DFT results

With optB86b-vdW on r2SCAN geometries, we obtain for Ru diffusion by exchange with a vacancy in titanium silicon carbide (Ti3SiC2) in P63/mmc (on Si's site, paired with a vacancy of Si) (remark: not checked against measurements; a lower path may be missing; activation energies built on it missed their lab check) a migration barrier (within the (001) plane) of 0.73 eV and a top of the highest hop in which the guest moves (above the lowest guest-vacancy pair) of 0.36 eV. Calculations on an isolated pair of neutral Ni and Tl atoms (lowest electronic state found, relative to the separate atoms) with scalar-relativistic MP2 (remark: not checked against measurements; lacks spin-orbit coupling, which matters here) yield an interaction energy (1 Å apart) of 185.7 eV, an interaction energy (1.1 Å apart) of 118.8 eV, an interaction energy (1.2 Å apart) of 75.47 eV, an interaction energy (1.3 Å apart) of 47.16 eV, an interaction energy (1.4 Å apart) of 29.06 eV and an interaction energy (2.2 Å apart) of -1.436 eV. Calculations on an unsupported (110) nanosheet comprising 8 cationic layers of orthorhombic Pca21-ZrO2 (polar axis c, with 3 × (O replaced by 2 F) on each face per 37 Å² cell) with r2SCAN on r2SCAN+rVV10 geometries (remark: not checked against measurements) yield an energy of the crystal that it was cut from relative to the bulk monoclinic (P21/c) phase of 50.0 meV per cation. Calculations on the reaction O-H* + Hf(NMe2)4 → O-Hf(NMe2)3* + HNMe2 (Hf(NMe2)4 = tetrakis(dimethylamido)hafnium) at a full inhibitor layer of (diethylamino)trimethylsilane (bound by SiMe3(NEt2) + H* → SiC3H9* + C4H11N; 2.5 per nm²) on amorphous HfO2 with 6.7 OH per nm² (1.19 nm² cell) with rev-vdW-DF2//r2SCAN+rVV10 (remark: not checked against measurements; one patch of a glass that a learned potential made; the top may be a constrained point on the way into the layer) yield a transition-state energy (relative to the separated reactants) of 0.88 eV, an activation barrier (from the adsorbed state) of 1.61 eV and a shift of the transition-state energy by the inhibitor (inhibited less uninhibited surface, each at its best site) of 2.55 eV.